Crystal; Symmetry; System; Theory; Net moment [μB/atom]
Cr3Mn3Zn2C2; P4mm; -; PBE; 1.07
NbCoCu; Imma; -1.2% uniaxial strain along [001]; PBEsol; 0.10